Calculated properties

ScGe₂SbTe₅ [P3m1], neutral Te_Sb center, periodic cell with 36 atoms by HSEsol (remark: doubtful) → total spin magnetic moment of the cell 0.500 μ_B, maximum site-projected spin moment 0.110 μ_B